Computed values

[r2SCAN on r2SCAN+rVV10 geometries] amorphous SiO2 (OH/Si = 1/6, modeled as Si36O75H6), reaction Si-O + H2S → Si-SH + H-O of one molecule with one Si-O bond, at a typical Si–O–Si linkage of 156°, breaking bond 1.61 Å, target Si bonded to 4 O, leaving O to 2 Si (remark: barely checked against measurements; the glass is a bond-switching model; probably about 0.2 eV too low, to judge by coupled cluster on molecules): transition-state energy relative to the gas-phase molecule and pristine glass = 2.62 eV, barrier to reaction from the molecule's energetically most favourable state beside the bond = 2.49 eV